First-principles data

With r²SCAN, we obtain for Mg3CdTe3S (space group R3m) a computed energy gap of 2.15 eV.
With LDA+U, we obtain for CaZnO2 (space group R-3m) a volume of 14.7 Å^3/atom.
With r2SCAN+D3(BJ), we obtain for laitakarite (Bi4Se2S) (under 1.5 GPa pressure) a volume of 28.8 Å^3/atom.
With HSE, we obtain for NaSbSe3 (space group C2/m) (on the lattice of NaPSe3) a computed energy gap of 1.43 eV.
Calculations on YLiCl4 (space group C2/m) with vdW-DF-cx yield a volume of 24.2 Å^3/atom.
With Stillinger-Weber (force field), we obtain for ordered HgS0.8Te0.2 (space group R3m) a minimum optical phonon frequency ω_min at the Γ point (imaginary modes negative) of 27.11 cm-1.
Calculations on MgZn3O4 (space group P-4m2) with PBEsol on HSE06 bands with spin–orbit coupling yield a directionally averaged electron mobility at 300 K of 248.1 cm²/(V s), an ab-plane electron mobility μe at T = 300 K of 251.3 cm²/(V s) and a c-axis component of the electron mobility tensor at 300 K of 241.7 cm²/(V s).
Calculations on dimanganese nitride (Mn2N) (space group P6_3/mmc) (biaxial ε∥ = +3.6%, (0001) plane) with HSE yield a N(E) within ~0.2 eV of EF of 0.473 states/eV per atom, a strain-induced change in total energy of 44.38 meV per atom and an average in-plane stress (tensile positive) of 20.96 GPa.
With SevenNet-0 (machine-learned potential), we obtain for VCr3W2 (space group Amm2) a compression modulus of 237 GPa.
With GGA-PBEsol, we obtain for TaHfSi2O7 (space group C2) a volume of 11.7 Å^3/atom.
Calculations on Ga2CuAgSe4 (space group I-42m) with GGA-PBEsol yield a formation energy from the elements of -0.41 eV/atom.
Calculations on Ir2Zr2La (space group I4/mmm) (under 1 GPa pressure) with HSE yield a N(E) within ~0.2 eV of EF of 0.620 states/eV per atom.